Computed values

- ordered W0.25Mo0.75S2 [Pmm2], Bi-for-Mo substitution (BiMo) (site 2 of 3), substituted fraction x = 1/6: PBE+D3(BJ) (remark: doubtful) total magnetization of the cell 0.100 μB, largest local magnetic moment (spin contribution) 0.022 μB
- ScInAl2S6 [R3], Hg substituting for Al (site 1 of 2), 1 in 8: LDA total magnetization of the cell 0.948 μB, largest local magnetic moment (spin contribution) 0.083 μB
- MgO6Sn2Zn [R3], neutral vacancy on the Sn sublattice (VSn) (site 2 of 2), 40 atoms per supercell: PBE total magnetization of the cell 4 μB, largest local magnetic moment (spin contribution) 0.490 μB
- N2OTi2 [Cmc21], P-for-O substitution (PO), substituted fraction x = 1/6: PBEsol (remark: doubtful: it relaxed to a cell whose proportions differ from the given one's by over 8%) total magnetization of the cell 0.999 μB, largest local magnetic moment (spin contribution) 0.300 μB
- InGaMgO4 [R3m], neutral Ga vacancy, 28-atom cell: PBE+D3 total magnetization of the cell 3 μB, largest local magnetic moment (spin contribution) 0.691 μB
- InN4Sc2Y [I-4m2], C-for-N substitution (CN) (next to 2 In, 3 Sc and 1 Y), substituted fraction x = 1/16: LDA (remark: doubtful) total magnetization of the cell 0.481 μB, largest local magnetic moment (spin contribution) 0.234 μB
- ZrSi5N8 [I-4], neutral N interstitial, 28-atom cell: AM05 total magnetization of the cell 1 μB, largest local magnetic moment (spin contribution) 0.268 μB
- Bi2CaMg2 [P-3m1], In-for-Mg substitution (InMg), substituted fraction x = 1/12: PBE+D3 (remark: doubtful) total magnetization of the cell 0.000 μB, largest local magnetic moment (spin contribution) 0.000 μB
- MgMo2O10P2 [P1], neutral vacancy on the Mo sublattice (VMo) (site 2 of 2), 30 atoms per supercell: PBE total magnetization of the cell 2 μB
- BaN8Si6 [Imm2], C-for-N substitution (CN) (site 1 of 3), 6.25% C substitution: PBE total magnetization of the cell 0.999 μB, largest local magnetic moment (spin contribution) 0.279 μB
- Cd2SSe [P3m1], Cu substituting for Cd (next to 1 S and 3 Se), 1 in 18: PBEsol (remark: doubtful) total magnetization of the cell 0.500 μB, largest local magnetic moment (spin contribution) 0.151 μB
- Al5AsGaP5 [Pmm2], neutral Al on the P site (AlP) (next to 2 Al and 2 Ga), 24 atoms per supercell: r2SCAN (remark: doubtful: the moment doesn't fit the electron count, so bands are partly filled on this k-mesh) total magnetization of the cell 1.333 μB, largest local magnetic moment (spin contribution) 0.137 μB
- Mg6S4SeTe [P3m1], Cl substituting for S (site 2 of 4), 1 in 16: PBE (remark: doubtful) total magnetization of the cell 0.395 μB, largest local magnetic moment (spin contribution) 0.009 μB
- AlHgInS2Se2 [C2], neutral vacancy on the Hg sublattice (VHg), 35 atoms per supercell: LDA total magnetization of the cell 1.946 μB, largest local magnetic moment (spin contribution) 0.488 μB
- Ba2GeSe2Te2 [P21/m], Bi substituting for Te (site 2 of 2), 1 in 8: PBE total magnetization of the cell 1 μB, largest local magnetic moment (spin contribution) 0.713 μB
- ordered Ga0.8Al0.2As [Cm], neutral vacancy on the As sublattice (VAs) (site 3 of 5), 30 atoms per supercell: LDA (remark: doubtful) total magnetization of the cell 0.265 μB, largest local magnetic moment (spin contribution) 0.023 μB